Computed values

crystal & case & theory & remark & isotropic ¹¹⁹Sn hyperfine coupling constant A$_{iso}$ [MHz] & anisotropic ¹¹⁹Sn hyperfine coupling constant b (A∥ = a + 2b) [MHz] \\
\hline
cassiterite (SnO$_{2}$) & substitutional molybdenum impurity at the tin site, charge +1, spin 1/2, about D2h symmetry, nucleus: Sn with 6 O at 2.06 to 2.11 Å, 3.73 Å from the atom with the most spin, mean of 4 alike & r2SCAN on HSE06 geometries & the isotropic part lacks core polarization & -165 & -5.23 \\